CrZnScO₄ (Imma, #74), neutral Zn vacancy, 28-atom cell; HSE06 hybrid DFT; calculated maximum bandgap in the neighbourhood of the Fermi energy: 1.850 eV; calculated highest occupied to lowest unoccupied eigenvalue gap: 0.107 eV; total magnetic moment per cell: 0.000 μ_B; highest spin moment of any atom: 2.774 μ_B
Cs2PtCl2Br2 (Pmm2), Se substituting for Br, 1 in 8; DFT (PBEsol) (remark: doubtful); calculated maximum bandgap in the neighbourhood of the Fermi energy: 1.214 eV
SiBiTe3, sheet; DFT (PBEsol); calculated maximum bandgap in the neighbourhood of the Fermi energy: 1.387 eV; calculated highest occupied to lowest unoccupied eigenvalue gap: 1.387 eV
Cd3Hg2SeTe4 (R3m); r2SCANh; calculated maximum bandgap in the neighbourhood of the Fermi energy: 0.524 eV; calculated highest occupied to lowest unoccupied eigenvalue gap: 0.524 eV
GeBi₂Se₄ (R3̄m, #166), Mg substituting for Bi, 1 in 8; HSE06 hybrid DFT; calculated maximum bandgap in the neighbourhood of the Fermi energy: 0.986 eV; calculated highest occupied to lowest unoccupied eigenvalue gap: 0.000 eV
In5GaP3As3 (Pm); LC-ωPBE; calculated maximum bandgap in the neighbourhood of the Fermi energy: 5.600 eV; calculated highest occupied to lowest unoccupied eigenvalue gap: 5.600 eV
BaSi₄O₉ (P6̄c2, #188); MVS; calculated maximum bandgap in the neighbourhood of the Fermi energy: 5.387 eV; calculated highest occupied to lowest unoccupied eigenvalue gap: 5.387 eV
palmierite-type barium orthovanadate, Sr substituting for Ba (10-fold site), 8.33% Sr; HSE06 hybrid DFT; calculated maximum bandgap in the neighbourhood of the Fermi energy: 5.461 eV; calculated highest occupied to lowest unoccupied eigenvalue gap: 5.461 eV; vs measured: undoped Ba3V2O8 (rhombohedral, R-3m): optical gap = 4.0 eV (fundamental absorption boundary, optical absorption)
Zn₄Cd₂S₅Se (R3m, #160), Al substituting for Zn (site 1 of 4), 1 in 16; HSE06 hybrid DFT; calculated maximum bandgap in the neighbourhood of the Fermi energy: 1.502 eV; calculated highest occupied to lowest unoccupied eigenvalue gap: 0.000 eV
In5GaP6 (P2); DD-RSH-CAM; calculated maximum bandgap in the neighbourhood of the Fermi energy: 1.508 eV; calculated highest occupied to lowest unoccupied eigenvalue gap: 1.508 eV
β-aluminium titanate, S substituting for O (next to 2 Al and 1 Ti), 1 in 30; RS-DDH; calculated maximum bandgap in the neighbourhood of the Fermi energy: 4.711 eV; calculated highest occupied to lowest unoccupied eigenvalue gap: 4.711 eV
Rb₂TeN₂ (C2/c, #15); HSE06 hybrid DFT; calculated maximum bandgap in the neighbourhood of the Fermi energy: 2.730 eV; calculated highest occupied to lowest unoccupied eigenvalue gap: 2.730 eV
BiTl₂NaI₆ (R3, #146); HSE06 hybrid DFT; calculated maximum bandgap in the neighbourhood of the Fermi energy: 3.072 eV; calculated highest occupied to lowest unoccupied eigenvalue gap: 3.072 eV
Ba2ZnNAs (P21/m); DD-r2SCANH; calculated maximum bandgap in the neighbourhood of the Fermi energy: 1.460 eV; calculated highest occupied to lowest unoccupied eigenvalue gap: 1.460 eV
VInBaF₆ (P3m1, #156); DFT (PBEsol) (remark: doubtful); calculated maximum bandgap in the neighbourhood of the Fermi energy: 1.477 eV
InCaClBr₂ (Cmcm, #63), neutral Cl vacancy, 30-atom cell; HSE06 hybrid DFT; calculated maximum bandgap in the neighbourhood of the Fermi energy: 2.128 eV; calculated highest occupied to lowest unoccupied eigenvalue gap: 1.029 eV; total magnetic moment per cell: 1 μ_B; highest spin moment of any atom: 0.150 μ_B
VY₃O₇ (C222₁, #20); WC; calculated maximum bandgap in the neighbourhood of the Fermi energy: 1.693 eV; calculated highest occupied to lowest unoccupied eigenvalue gap: 1.693 eV
Cs₄Rb₂SbBi (P6̄m2, #187); HSE06 hybrid DFT; calculated maximum bandgap in the neighbourhood of the Fermi energy: 0.460 eV; calculated highest occupied to lowest unoccupied eigenvalue gap: 0.460 eV
Zn₆MgTe₇ (R3m, #160), neutral Te-on-Zn antisite defect (site 6 of 6), 42-atom cell; HSE06 hybrid DFT; calculated maximum bandgap in the neighbourhood of the Fermi energy: 1.378 eV; calculated highest occupied to lowest unoccupied eigenvalue gap: 1.378 eV
HfLa₂CaO₆ (R3, #146); r2SCAN0; calculated maximum bandgap in the neighbourhood of the Fermi energy: 7.245 eV; calculated highest occupied to lowest unoccupied eigenvalue gap: 7.245 eV
SrSnF6 (Fm-3m), In substituting for Sn, 1 in 4; r2SCAN+rVV10; calculated maximum bandgap in the neighbourhood of the Fermi energy: 6.550 eV; calculated highest occupied to lowest unoccupied eigenvalue gap: 0.000 eV
NiPtTi₂Si₂ (R3m, #160); r2SCAN meta-GGA; calculated maximum bandgap in the neighbourhood of the Fermi energy: 1.005 eV; calculated highest occupied to lowest unoccupied eigenvalue gap: 1.005 eV
Sr₆S₅Se (C2/m, #12), Sc substituting for Sr (site 1 of 2), 1 in 24; HSE06 hybrid DFT (remark: doubtful: the step to a band edge, which was taken from another method's bands, may not hold here); calculated maximum bandgap in the neighbourhood of the Fermi energy: 3.393 eV
W₂CuCaO₈ (P1̄, #2), neutral Cu-on-W antisite defect, 36-atom cell; HSE06 hybrid DFT (remark: doubtful); calculated maximum bandgap in the neighbourhood of the Fermi energy: 1.894 eV
ordered Hf₀.₆Zr₀.₄S₁.₂Se₀.₈ (P3m1, #156), Sc substituting for Zr (next to 6 S), 1 in 6; SCAN+rVV10 (remark: doubtful); calculated maximum bandgap in the neighbourhood of the Fermi energy: 0.600 eV
Al₇P₃As₄ (Cm, #8), Sb substituting for P (site 3 of 3), 16.7% Sb; DD-r2SCANH; calculated maximum bandgap in the neighbourhood of the Fermi energy: 2.129 eV; calculated highest occupied to lowest unoccupied eigenvalue gap: 2.129 eV
VMg₅O₆ (C2/m, #12); r2SCANh; calculated maximum bandgap in the neighbourhood of the Fermi energy: 2.909 eV; calculated highest occupied to lowest unoccupied eigenvalue gap: 2.909 eV; highest spin moment of any atom: 2.395 μ_B
Cd7ZnS7Te (R3m), neutral Cd vacancy (site 6 of 7), 48-atom cell; HSE06 hybrid DFT (remark: doubtful: the run may have ended in a false, metastable or unconverged electronic or spin state); calculated maximum bandgap in the neighbourhood of the Fermi energy: 1.130 eV; calculated highest occupied to lowest unoccupied eigenvalue gap: 0.000 eV
ordered Hg₀.₂Zn₀.₈S (I4̄, #82), neutral Hg-on-S antisite defect (next to 4 Zn), 30-atom cell; HSE06 hybrid DFT; calculated maximum bandgap in the neighbourhood of the Fermi energy: 2.583 eV
InKRb₂F₆ (I4/m, #87), Sc substituting for In, 1 in 4; GW (G0W0 from r2SCAN); calculated maximum bandgap in the neighbourhood of the Fermi energy: 9.495 eV; calculated highest occupied to lowest unoccupied eigenvalue gap: 9.495 eV
scheelite-type yttrium vanadate (I4₁/a, #88), La substituting for Y, 1 in 4; HSE06 hybrid DFT; calculated maximum bandgap in the neighbourhood of the Fermi energy: 4.383 eV; calculated highest occupied to lowest unoccupied eigenvalue gap: 4.383 eV; vs measured: undoped YVO4 (I41/amd): band gap = 3.8 eV
CdPb₅Se₃Te₃ (Pmm2, #25), neutral Te vacancy (site 3 of 3), 24-atom cell; HSEsol; calculated maximum bandgap in the neighbourhood of the Fermi energy: 0.298 eV; calculated highest occupied to lowest unoccupied eigenvalue gap: 0.000 eV